Calculated properties

binary-encounter-Bethe (BEB) theory on G0W0 levels//ωB97X-D3(BJ) predicts that gaseous YH2(OH) (name: dihydrido(hydroxo)yttrium) (remark: not checked against measurements) has an electron-impact ionization rate coefficient (Maxwellian electrons, kT = 2 eV) of 5.1e-16 m³/s, an electron-impact ionization rate coefficient (Maxwellian electrons, kT = 3 eV) of 3.4e-15 m³/s, an electron-impact ionization rate coefficient (Maxwellian electrons, kT = 5 eV) of 1.8e-14 m³/s and an electron-impact ionization rate coefficient (Maxwellian electrons, kT = 10 eV) of 7.3e-14 m³/s.